Calculations on an O atom (bonded to 1 In, 2 Ga and 1 Zn; 3.16 Å from the defect) at interstitial H (charge -1; as a hydroxyl; nearest metals Zn at 2.5 Å, Ga at 2.5 Å, Zn at 2.6 Å, Ga at 2.7 Å and Zn at 2.8 Å) in In-Ga-Zn oxide (amorphous, 1:1:2 metal atomic ratio) with LAK on r2SCAN geometries (remark: such values missed their lab check; a learned potential made the glass; metals trap two of the electrons, and in HSE06 such forms are almost never as stable as charge +1; includes a lasting rearrangement of the glass) yield a ¹⁷O NMR quadrupolar coupling parameter C_Q of -2.54 MHz.
Calculations on Sr_La in hexagonal La2O3 (P-3m1) with HSE06 hybrid DFT yield a minimum Sr–O interatomic distance in charge state +2 of 2.38 Å and a strontium displacement from the lattice site in the +2 charge state of 0.17 Å.
Calculations on a nearest-neighbor Re_Mo–Se_S pair in molybdenite (MoS2) (P6_3/mmc) (polytype 2H, measured unit-cell dimensions, charge q = -1) with r2SCAN meta-GGA yield a 2-atom average of the S net atomic charge (Bader) at 4.2 Å from the defect center of -0.64 e, a net atomic charge from Bader analysis for one S atom 4.8 Å from the center of the defect of -0.64 e and a net atomic charge from Bader analysis for one Mo atom 5.3 Å from the center of the defect of 1.22 e.
Calculations on a nearest-neighbor Al_Y–Si_Y pair in cubic Y2O3 (charge -1, on the Y site with 6 O at 2.28 Å and the Y site with 6 O at 2.25 to 2.33 Å, atom: Al with 4 O at 1.79 to 1.88 Å, part of the defect) with PBEsol ΔSCF on r2SCAN geometries (remark: such values missed their lab check, which had only other elements) yield an Al 2p binding energy minus that of aluminum substituting for yttrium in charge state 0 of -0.67 eV.